Calculated properties

- tetragonal Fe<sub>4</sub>Nb<sub>5</sub>Si<sub>4</sub> (space group I4/m, #87), neutral Fe-on-Si antisite, supercell size: 26 atoms: TM density of states within about 0.4 eV of the Fermi level 0.822 states/eV per atom, spin polarisation near the Fermi level -12.21 %, net spin moment of the cell 14.07 μB, largest spin moment on one atom 1.769 μB
- rhombohedral Gd<sub>4</sub>Ba<sub>3</sub>O<sub>9</sub> (space group R3, #146), neutral Gd monovacancy (site 3 of 4), supercell size: 32 atoms: DFT (r2SCAN) (remark: doubtful) net spin moment of the cell 46 μB, largest spin moment on one atom 6.911 μB
- orthorhombic AlIn<sub>2</sub>N<sub>2</sub>As (space group Imm2, #44), Sn-for-In substitution, 1 in every 10 substituted: MACE-MPA-0 (machine-learned potential) substitution energy 0.4 eV
- rhombohedral Al<sub>3</sub>Cu<sub>2</sub>Ag<sub>2</sub> (space group R3m, #160), neutral Ag monovacancy (next to 9 Ag and 3 Cu), supercell size: 28 atoms: DFT-LDA density of states within about 0.4 eV of the Fermi level 0.294 states/eV per atom
- tetragonal ScSrAs (space group P4/nmm, #129), neutral Sc-on-As antisite, supercell size: 48 atoms: DFT (r2SCAN) density of states within about 0.4 eV of the Fermi level 0.877 states/eV per atom
- (101) tetragonal Ru<sub>4</sub>Zr<sub>5</sub>Sc surface (space group P4/mmm, #123), 12.7-Å-thick slab: DFT (r2SCAN) work function 3.8 eV
- Si5Ge4Sn (space group C2): vdW-DF3-opt2 (remark: doubtful: it includes the strain energy of another functional's geometry) energy of formation 0.0 eV/atom
- monoclinic Zn<sub>3</sub>Cd<sub>3</sub>Mg<sub>2</sub>S<sub>8</sub> (space group Pm, #6): N12 calculated widest gap near the Fermi level 2.003 eV, calculated gap between filled and empty levels 2.003 eV
- hexagonal Al<sub>6</sub>Cu<sub>4</sub>CaSr (space group P6/mmm, #191): DFT (PBEsol) energy of formation -0.3 eV/atom
- monoclinic NiRhY<sub>3</sub> (space group P2<sub>1</sub>/m, #11): HISS density of states within about 0.2 eV of the Fermi level 0.549 states/eV per atom
- tetragonal Cu<sub>2</sub>UGe<sub>2</sub> (space group I4/mmm, #139): PBEsol+SOC density of states within about 0.4 eV of the Fermi level 1.247 states/eV per atom, largest spin moment on one atom 1.913 μB, largest orbital moment on one atom, in size 2.501 μB; vs measured: ordered moment = 1.6 μB (ThCr2Si2 type, for U)
- trigonal NbZrHf<sub>2</sub>S<sub>8</sub> (space group P3m1, #156), As-for-S substitution (site 1 of 8), 1 in every 24 substituted: OFR2 density of states within about 0.4 eV of the Fermi level 0.303 states/eV per atom
- (11-20) trigonal BiSnIn surface (space group P3m1, #156), 8.5-Å-thick slab: DFT (r2SCAN) work function 4.1 eV
- triclinic Al<sub>2</sub>In<sub>2</sub>AsSb<sub>3</sub> (space group P1, #1), neutral native As interstitial, pure-element reservoirs, 32-atom supercell: DFT (r2SCAN) defect formation energy 1.9 eV
- hexagonal BiIn (space group P-6m2, #187), Sn-for-In substitution, 1 in every 18 substituted: DFT (PBEsol) (remark: doubtful: the cells may differ in a second way, such as a distortion that only some of them made, so their differences needn't come from the stated change) density of states within about 0.4 eV of the Fermi level 0.515 states/eV per atom
- tetragonal spinel V<sub>2</sub>ZnO<sub>4</sub>, Mn-for-vanadium substitution, 1 in every 8 substituted: optB86b-vdW (remark: doubtful: it includes the strain energy of another functional's geometry) substitution energy 1.8 eV